Q: What does PET-MAD-S 1.6 (machine-learned potential) give for orthorhombic Ta$_2$Al$_3$Sn (space group Fmmm, no. 69)?
A: The energy of formation is 0.0 eV/atom.